Computed values

rhombohedral H12Mg5Re2 [R-3m, #166]; hybrid DFT (HSE06); calculated least direct gap: 2.97 eV; calculated band gap with spin-orbit coupling: 2.73 eV